Calculated properties

* amorphous InGaZnO4 of low density (4.75 g/cm³), In atom (bonded to 5 O; 2.92 Å from the defect) at interstitial H (charge -1; as a hydroxyl; nearest metals Ga at 2.6 Å, In at 2.9 Å, In at 3.0 Å, Ga at 3.8 Å and Zn at 3.8 Å): HSE06 on r²SCAN geometries (remark: such values missed their lab check, which had only other elements; a learned potential made the glass; metals trap two of the electrons, and in HSE06 such forms are almost never as stable as charge +1) C_Q(¹¹⁵In) 152 MHz